{"formula": "gas-phase abstraction Pt(MeCp)(CH3)3 + O → Pt(cyclo[C(CH2)CHCHCHCH])(CH3)3 + OH", "xc": "ωB97X-D3(BJ)", "q_Hirshfeld(Pt) in product 1 [e]": 0.49, "O–H internuclear separation for the new bond in the second-listed product [angstrom]": 0.98, "MBO of the newly formed O–H bond in product 2": 0.99, "partial atomic charge of oxygen in the second product (Hirshfeld method) [e]": -0.17}